Simulation summary

- a-In–Ga–Zn–O with cation ratio In:Ga:Zn = 4:1:1, O atom (bonded to 1 In, 1 Ga and 1 Zn; 3.35 Å from the defect) at an O vacancy holding one H (charge +1; as H on metal; the missing O was bonded to 3 In and 1 Zn; nearest metals In at 2.2 Å, In at 2.3 Å, Zn at 2.5 Å, In at 2.6 Å and Ga at 3.3 Å): LAK on r²SCAN geometries (remark: such values missed their lab check; a learned potential made the glass) ¹⁷O quadrupolar coupling constant C_Q 4.24 MHz